r2SCAN predicts that Mo₄ErRb₅O₁₆ in No. 13 has an electron density of states mass of 10 m_e, an effective density of conduction states at 300 K of 8.5e+20 per cm³, a distance to the next conduction band of 0.00 eV, a hole mass of 14 m_e, a hole density of states mass of 11 m_e and an effective density of valence states at 300 K of 8.8e+20 per cm³. r²SCAN+U gives U₃Rb₃Ge₂O₁₃ in No. 190 an electron density of states mass of 7.3 m_e, an effective density of conduction states at 300 K of 5e+20 per cm³, a distance to the next conduction band of its spin of 0.00 eV, a hole density of states mass of 32 m_e, an effective density of valence states at 300 K of 4.5e+21 per cm³ and a distance to the next valence band of its spin of 0.02 eV. r2SCAN predicts that InAl2F9 in P321 has an electron density of states mass of 0.73 m_e, an effective density of conduction states at 300 K of 1.6e+19 per cm³, a distance to the next conduction band of 4.26 eV, a hole mass of 6.2 m_e, a hole density of states mass of 9.3 m_e and an effective density of valence states at 300 K of 7.1e+20 per cm³. r²SCAN+rVV10 predicts that BiF₅ in No. 15 has an electron density of states mass of 0.96 m_e, an effective density of conduction states at 300 K of 2.4e+19 per cm³, a distance to the next conduction band of 1.24 eV, a hole mass of 14 m_e, a hole density of states mass of 30 m_e and an effective density of valence states at 300 K of 4.1e+21 per cm³. r2SCAN predicts that SrPbZn2F8 in I-4 has an electron density of states mass of 1.3 m_e, an effective density of conduction states at 300 K of 3.9e+19 per cm³, a distance to the next conduction band of 1.14 eV, a hole mass of 4.2 m_e, a hole density of states mass of 9.1 m_e and an effective density of valence states at 300 K of 6.9e+20 per cm³. r²SCAN+rVV10 predicts that Rb₄P₂Se₉ in No. 15 has an electron density of states mass of 2.9 m_e, an effective density of conduction states at 300 K of 1.3e+20 per cm³, a distance to the next conduction band of 0.05 eV, a hole mass of 5.8 m_e, a hole density of states mass of 7.4 m_e and an effective density of valence states at 300 K of 5e+20 per cm³. r²SCAN+rVV10 predicts that C₈H₇NO₂S in No. 14 has an electron density of states mass of 3.5 m_e, an effective density of conduction states at 300 K of 1.6e+20 per cm³, a distance to the next conduction band of 0.00 eV, a hole mass of 6.0 m_e, a hole density of states mass of 7.4 m_e and an effective density of valence states at 300 K of 5.1e+20 per cm³. r²SCAN+U gives CoBaP₂O₇ in No. 14 an electron density of states mass of 22 m_e, an effective density of conduction states at 300 K of 2.5e+21 per cm³, a distance to the next conduction band of its spin of 0.00 eV, a hole mass of 18 m_e, a hole density of states mass of 9.1 m_e and an effective density of valence states at 300 K of 6.8e+20 per cm³. r²SCAN+U predicts that Mn3Fe2Sb(PO4)6 in P1 has an electron density of states mass of 2.2 m_e, an effective density of conduction states at 300 K of 7.9e+19 per cm³, a distance to the next conduction band of its spin of 0.38 eV, a hole density of states mass of 19 m_e, an effective density of valence states at 300 K of 2.1e+21 per cm³ and a distance to the next valence band of its spin of 0.35 eV. r²SCAN+rVV10 gives Al₂BaSe₄ in No. 97 an electron density of states mass of 0.69 m_e, an effective density of conduction states at 300 K of 1.4e+19 per cm³, a distance to the next conduction band of 0.43 eV, a hole mass of 1.5 m_e, a hole density of states mass of 4.8 m_e and an effective density of valence states at 300 K of 2.6e+20 per cm³. r²SCAN+U gives Ca2FeReO6 in P21/c an electron density of states mass of 3.1 m_e, an effective density of conduction states at 300 K of 1.4e+20 per cm³, a distance to the next conduction band of its spin of 0.00 eV, a distance to the conduction bottom of the other spin of 0.49 eV, a hole mass of 1.7 m_e and a hole density of states mass of 2.8 m_e. r²SCAN+rVV10 gives Rb3NdY2S6 in C2/m an electron density of states mass of 1.4 m_e, an effective density of conduction states at 300 K of 4e+19 per cm³, a distance to the next conduction band of 0.38 eV, a hole mass of 0.92 m_e, a hole density of states mass of 1.8 m_e and an effective density of valence states at 300 K of 6.1e+19 per cm³. r2SCAN predicts that Cu₃LiCs₂F₁₂ in No. 166 has an electron density of states mass of 13 m_e, an effective density of conduction states at 300 K of 1.2e+21 per cm³, a distance to the next conduction band of its spin of 0.06 eV, a hole mass of 16 m_e, a hole density of states mass of 11 m_e and an effective density of valence states at 300 K of 8.6e+20 per cm³. r²SCAN+rVV10 gives GaC₃NH₁₂ in No. 160 an electron density of states mass of 9.5 m_e, an effective density of conduction states at 300 K of 7.3e+20 per cm³, a distance to the next conduction band of 1.22 eV, a hole mass of 3.1 m_e, a hole density of states mass of 7.9 m_e and an effective density of valence states at 300 K of 5.6e+20 per cm³. r²SCAN+U predicts that Ba2YFeO5 in P21/c has an electron density of states mass of 17 m_e, an effective density of conduction states at 300 K of 1.8e+21 per cm³, a distance to the next conduction band of its spin of 0.00 eV, a hole mass of 19 m_e, a hole density of states mass of 8.7 m_e and an effective density of valence states at 300 K of 6.5e+20 per cm³. r2SCAN gives PaCr₂TlO₈ in No. 12 an electron density of states mass of 2.8 m_e, an effective density of conduction states at 300 K of 1.2e+20 per cm³, a distance to the next conduction band of its spin of 0.03 eV, a distance to the conduction bottom of the other spin of 0.60 eV, a hole mass of 3.0 m_e and a hole density of states mass of 4.0 m_e. r²SCAN+rVV10 gives C₁₆H₁₇F₃N₂O₂ in No. 2 an electron density of states mass of 11 m_e, an effective density of conduction states at 300 K of 9.1e+20 per cm³, a distance to the next conduction band of 0.00 eV, a hole density of states mass of 14 m_e, an effective density of valence states at 300 K of 1.3e+21 per cm³ and a distance to the next valence band of 0.06 eV. r²SCAN+rVV10 predicts that BaSb₂Se₄ in No. 63 has an electron density of states mass of 0.31 m_e, an effective density of conduction states at 300 K of 4.4e+18 per cm³, a distance to the next conduction band of 0.09 eV, a hole mass of 0.53 m_e, a hole density of states mass of 0.97 m_e and an effective density of valence states at 300 K of 2.4e+19 per cm³. r²SCAN+rVV10 gives Pa6BCl15 in Im-3m an electron density of states mass of 6.2 m_e, an effective density of conduction states at 300 K of 3.9e+20 per cm³, a distance to the next conduction band of its spin of 0.00 eV, a hole mass of 27 m_e, a hole density of states mass of 18 m_e and an effective density of valence states at 300 K of 2e+21 per cm³. r2SCAN gives tetragonal CuKF₃ in No. 140 an electron density of states mass of 7.9 m_e, an effective density of conduction states at 300 K of 5.6e+20 per cm³, a distance to the next conduction band of its spin of 0.00 eV, a hole mass of 3.2 m_e, a hole density of states mass of 11 m_e and an effective density of valence states at 300 K of 9.4e+20 per cm³. r²SCAN+U predicts that UCs₃F₇ in No. 8 has an electron density of states mass of 24 m_e, an effective density of conduction states at 300 K of 2.9e+21 per cm³, a distance to the next conduction band of its spin of 0.14 eV, a distance to the conduction bottom of the other spin of 0.89 eV, a hole density of states mass of 24 m_e and an effective density of valence states at 300 K of 3e+21 per cm³. r²SCAN+U+rVV10 predicts that TiSrRbBr₆ in No. 9 has an electron density of states mass of 7.3 m_e, an effective density of conduction states at 300 K of 5e+20 per cm³, a distance to the next conduction band of its spin of 0.00 eV, a distance to the conduction bottom of the other spin of 0.67 eV, a hole mass of 11 m_e and a hole density of states mass of 4.6 m_e. r²SCAN+rVV10 gives C13H13BrO3 in Cc an electron density of states mass of 4.4 m_e, an effective density of conduction states at 300 K of 2.3e+20 per cm³, a distance to the next conduction band of 0.02 eV, a hole mass of 19 m_e, a hole density of states mass of 12 m_e and an effective density of valence states at 300 K of 1e+21 per cm³. r²SCAN+rVV10 predicts that C₁₂H₁₄Cl₂O₅S in No. 2 has an electron density of states mass of 5.9 m_e, an effective density of conduction states at 300 K of 3.6e+20 per cm³, a distance to the next conduction band of 0.50 eV, a hole mass of 12 m_e, a hole density of states mass of 8.7 m_e and an effective density of valence states at 300 K of 6.5e+20 per cm³. r²SCAN+U gives TaCoBaO₅ in No. 15 an electron density of states mass of 13 m_e, an effective density of conduction states at 300 K of 1.1e+21 per cm³, a distance to the next conduction band of its spin of 0.00 eV, a hole mass of 4.6 m_e, a hole density of states mass of 7.9 m_e and an effective density of valence states at 300 K of 5.5e+20 per cm³. r²SCAN+rVV10 predicts that MgSmCsCl₆ in No. 149 has an electron density of states mass of 3.5 m_e, an effective density of conduction states at 300 K of 1.7e+20 per cm³, a distance to the next conduction band of 0.14 eV, a hole mass of 6.3 m_e, a hole density of states mass of 14 m_e and an effective density of valence states at 300 K of 1.3e+21 per cm³. r²SCAN+rVV10 gives Sr₃SeS₂ in No. 164 an electron density of states mass of 1.0 m_e, an effective density of conduction states at 300 K of 2.5e+19 per cm³, a distance to the next conduction band of 1.65 eV, a hole mass of 0.97 m_e, a hole density of states mass of 1.5 m_e and an effective density of valence states at 300 K of 4.8e+19 per cm³. r2SCAN predicts that KCuC₂O₆ in No. 148 has an electron density of states mass of 20 m_e, an effective density of conduction states at 300 K of 2.3e+21 per cm³, a distance to the next conduction band of its spin of 0.00 eV, a distance to the conduction bottom of the other spin of 4.56 eV, a hole mass of 3.9 m_e and a hole density of states mass of 8.6 m_e. r²SCAN+rVV10 predicts that Nd₂Te₃ in No. 62 has an electron density of states mass of 0.38 m_e, an effective density of conduction states at 300 K of 5.9e+18 per cm³, a distance to the next conduction band of 0.63 eV, a hole mass of 0.59 m_e, a hole density of states mass of 0.72 m_e and an effective density of valence states at 300 K of 1.5e+19 per cm³. r2SCAN predicts that Ag₂SrBaSe₂F₂ in No. 99 has an electron density of states mass of 0.33 m_e, an effective density of conduction states at 300 K of 4.7e+18 per cm³, a distance to the next conduction band of 1.46 eV, a hole mass of 0.96 m_e, a hole density of states mass of 3.0 m_e and an effective density of valence states at 300 K of 1.3e+20 per cm³. r²SCAN+U gives V₈ZnMg₃O₁₆ in No. 5 an electron density of states mass of 10 m_e, an effective density of conduction states at 300 K of 8.5e+20 per cm³, a distance to the next conduction band of its spin of 0.00 eV, a hole mass of 5.5 m_e, a hole density of states mass of 7.5 m_e and an effective density of valence states at 300 K of 5.1e+20 per cm³. r2SCAN predicts that TiCaBaO₄ in No. 11 has an electron density of states mass of 0.72 m_e, an effective density of conduction states at 300 K of 1.5e+19 per cm³, a distance to the next conduction band of 0.22 eV, a hole mass of 3.7 m_e, a hole density of states mass of 7.6 m_e and an effective density of valence states at 300 K of 5.2e+20 per cm³.